First-principles data

When the (010) surface of B2O3 [Aea2] is calculated with r2SCAN, the valence band maximum below the vacuum level is 8.96 eV. When a (010)-oriented BiY$_2$Ca$_7$LiS$_4$F$_{16}$ surface [Cmmm] is calculated with r2SCAN+rVV10, the valence band maximum below the vacuum level is 4.70 eV. We ran r2SCAN+rVV10 on a (001)-oriented InSbSe surface [Pnma] and found that its valence band maximum below the vacuum level is 5.32 eV. When a (100)-oriented LaKP$_2$Se$_6$ surface [P2$_1$/c] is calculated with r2SCAN+rVV10, the valence band maximum below the vacuum level is 5.43 eV.